First-principles data

| Crystal | Space group | Functional | Result | expt. |
|---|---|---|---|---|
| chrysoberyl (beryllium aluminate) | - | revPBE+D3 | static dielectric constant 9.0 | static permittivity = 8.93 (chrysoberyl) |
| karrooite (magnesium dititanate) | - | r2SCAN+D4 | elastic stiffness c33 273 GPa; elastic stiffness c44 83.9 GPa; elastic stiffness c66 55.3 GPa | - |
| zircon-type yttrium orthovanadate | - | r2SCAN+D3 | highest zone-center phonon frequency with LO-TO splitting 974 cm^-1 | - |
| rock-salt cesium hydride | Fm-3m, #225 | r2SCAN0 | shear modulus of a randomly oriented polycrystal 6.81 GPa; Young's modulus of a randomly oriented polycrystal 16.6 GPa; isotropic Poisson's ratio 0.219; elastic stiffness c11 24.7 GPa; elastic stiffness c12 2.4 GPa; elastic stiffness c13 2.4 GPa | - |